First-principles data

orthorhombic C₂H₆IN [Pbca]; DD-PBE0+SOC; calculated VBM–CBM gap 4.94 eV
Ca8Pd5AuZn2 [Fmm2], Fmm2 order with 50% unlike pairs; r2SCAN; D_calc 5.037 g/cc; mean NN distance 2.834 Å; lattice parameter a 8.124 Å; lattice parameter b 8.789 Å; lattice parameter c 21.80 Å